First-principles data

Q: What does CCSD(T)//PBE0-D3(BJ) give for the gas-phase reaction SiH3OCH(CH2N(CH3)2)(CH3) → SiH3OCH(CH2NCH3)(CH3) + CH3 (remark: not checked against measurements)?
A: The molar reaction enthalpy at 298 K is 329.3 kJ/mol.

Task: estimate the optB88-vdW//PBE0-D3(BJ) result for the gas-phase reaction Zr(CH3O)(MeCp)2(CH3) → Zr(CH3O)(MeCp)(CH3) + MeCp (remark: not checked against measurements).
Answer: molar reaction enthalpy at 298 K 369.7 kJ/mol

Task: estimate the RPBE//PBE0-D3(BJ) result for the gas-phase reaction CH3CH2CH2CH3 → CH3CHCHCH3 + H2 (remark: not checked against measurements).
Answer: molar reaction enthalpy at 298 K 95.8 kJ/mol

Q: What does ωB97M-V//ωB97X-D3(BJ) give for the gas-phase ligand exchange Ta(CH3)3Cl2 + Si2H6 → TaH(CH3)3Cl + SiH3SiH2Cl (remark: not checked against measurements)?
A: The ΔH of reaction at 298 K is 93.2 kJ/mol, the Gibbs free energy change for the reaction at 100 °C and 1 bar is 84.1 kJ/mol, the Gibbs free energy change for the reaction at 200 °C and 1 bar is 80.8 kJ/mol, the Gibbs free energy change for the reaction at 300 °C and 1 bar is 77.3 kJ/mol and the Gibbs free energy change for the reaction at 400 °C and 1 bar is 73.7 kJ/mol.

Q: What does PBE0-D3(BJ) give for the gas-phase reaction InCl2(NEt2) → InCl2(NHEt) + C2H4 (remark: not checked against measurements)?
A: The enthalpy change of the reaction at 298 K is 89.6 kJ/mol and the ΔrS(298 K, 1 bar) is 165 J/(mol K).

Q: What does r2SCAN-D4//PBE0-D3(BJ) give for the gas-phase reaction TaF4(NHMe) → TaHF4 + HN=CH2 (remark: not checked against measurements)?
A: The enthalpy change of the reaction at 298 K is 240.0 kJ/mol.

Task: estimate the PW6B95-D3(BJ)//ωB97X-D3(BJ) result for the gas-phase silylation Ir(acac)(CO)2 + SiH2Cl2 → Ir(SiHCl2)(CO)2 + Hacac (Hacac: acetylacetone (enol), acac: acetylacetonate) (remark: not checked against measurements).
Answer: ΔH of reaction at 298 K 100.6 kJ/mol

Task: estimate the ωB97M-V//PBE0-D3(BJ) result for the gas-phase reaction AlH2(iPr) → AlH3 + propene (remark: not checked against measurements).
Answer: enthalpy change of the reaction at 298 K 99.2 kJ/mol, Gibbs energy change on reaction at 298 K and 1 bar 59 kJ/mol, Gibbs energy change on reaction at 500 K and 1 bar 30 kJ/mol and Gibbs energy change on reaction at 700 K and 1 bar 2 kJ/mol

Task: estimate the r2SCAN-D4//PBE0-D3(BJ) result for the gas-phase reaction NbH3Cp2 → NbH2Cp2 + H (remark: not checked against measurements).
Answer: molar reaction enthalpy at 298 K 251.2 kJ/mol

Task: estimate the optB88-vdW//PBE0-D3(BJ) result for the gas-phase reaction Si(CH3)3(N(CH3)2) → Si(CH2)(CH3)(N(CH3)2) + CH4 (remark: not checked against measurements).
Answer: molar reaction enthalpy at 298 K 185.5 kJ/mol

Task: estimate the PBE0-D3(BJ)//ωB97X-D3(BJ) result for the protolytic elimination of HBr from SiBr₄ + CH₃OH to form SiBr₃OCH₃ in the gas phase.
Answer: ΔH of reaction at 298 K -27.3 kJ/mol

Task: estimate the ωB97M-V//PBE0-D3(BJ) result for the gas-phase reaction La(NHtBu)3 → La(NH2)(NHtBu)2 + Me2C=CH2 (remark: not checked against measurements).
Answer: enthalpy change of the reaction at 298 K 65.7 kJ/mol, Gibbs energy change on reaction at 298 K and 1 bar 5 kJ/mol, Gibbs energy change on reaction at 500 K and 1 bar -39 kJ/mol and Gibbs energy change on reaction at 700 K and 1 bar -84 kJ/mol

Task: estimate the CCSD(T)//ωB97X-D3(BJ) result for the formation of Mo(NH₂)(OH)Cl₃ from MoOCl₃ and NH₃ via gas-phase addition (remark: not checked against measurements).
Answer: ΔH of reaction at 298 K 10.4 kJ/mol

Q: What does PBE0-D3(BJ) give for the gas-phase reaction In(OiPr)3 → InH(OiPr)2 + Me2CO (remark: not checked against measurements)?
A: The enthalpy change of the reaction at 298 K is 72.5 kJ/mol and the ΔrS(298 K, 1 bar) is 209 J/(mol K).

Task: estimate the ωB97M-V//PBE0-D3(BJ) result for the gas-phase reaction GeCl3(OtBu) → GeCl3(OH) + Me2C=CH2 (remark: not checked against measurements).
Answer: enthalpy change of the reaction at 298 K 65.6 kJ/mol, Gibbs energy change on reaction at 298 K and 1 bar 9 kJ/mol, Gibbs energy change on reaction at 500 K and 1 bar -31 kJ/mol and Gibbs energy change on reaction at 700 K and 1 bar -71 kJ/mol

Q: What does r2SCAN-D4//PBE0-D3(BJ) give for the gas-phase reaction Zn(C2H5)(hfac) → ZnH(hfac) + C2H4 (hfac: hexafluoroacetylacetonate) (remark: the same calculation in ωB97M-V missed its lab check)?
A: The molar reaction enthalpy at 298 K is 106.1 kJ/mol.